DFT results

With HSE06 on r²SCAN geometries, we obtain for a Ga atom (with a share of the trapped electrons; neighbours O at 1.86, 1.94, 1.98 and 2.26 Å; nearest metal Ga at 2.53 Å; 1.81 Å from the defect) at an O vacancy with one H 3.0 Å away (charge -1; as H on metal; the missing O was bonded to 3 Ga; the metals nearest to the vacant site are Ga at 1.5 Å, Ga at 1.8 Å, Ga at 2.3 Å, Ga at 3.2 Å and Ga at 3.5 Å) in glassy Ga2O3 (remark: such values missed their lab check; a learned potential made the glass; metals trap two of the electrons; the sign means little, as η is near 1) a C_Q(⁷¹Ga) of -12.9 MHz and an asymmetry parameter η of the electric field gradient tensor of 0.98.
Calculations on the elementary step CH3CH2OH* → CH3CHOH* + H* on PF3-covered Rh(111) with 3.0 preadsorbed PF3 per nm² (slab area 1.01 × 10⁻¹⁴ cm² per cell) with harmonic transition-state theory on optB88-vdW//rev-vdW-DF2 (remark: the same calculation in rev-vdW-DF2 missed its lab check on clean surfaces' barriers) yield a log10 of the forward rate coefficient in s⁻¹ at 200 °C of 6.4, a log10 of the forward rate coefficient in s⁻¹ at 300 °C of 7.6, a log10 of the forward rate coefficient in s⁻¹ at 400 °C of 8.4 and a log10 of the backward rate constant in site⁻¹ s⁻¹ at 300 °C and unit coverages of 6.3.
With HSE06 on r²SCAN geometries, we obtain for an O atom (bonded to 2 In and 2 Ga; 3.03 Å from the defect) at interstitial H (charge -1; as H on metal; nearest metals Ga at 1.6 Å, In at 2.1 Å, Ga at 2.8 Å, Ga at 2.8 Å and Ga at 2.8 Å) in amorphous In-Ga oxide (In:Ga = 1:2) (remark: such values missed their lab check; a learned potential made the glass; usually not the lowest form at this charge) a C_Q(¹⁷O) of -1.42 MHz.
Calculations on Be on Ir's site at the top of the slip by 1/6[11-2] on (111) in Ir in Fm-3m with PBEsol on r²SCAN geometries (remark: not checked against measurements) yield an E_seg at the site nearest the fault plane, negative for binding of -0.109 eV and an E_seg at the near-fault site favoured by r2SCAN but not by this method, negative for binding of -0.074 eV.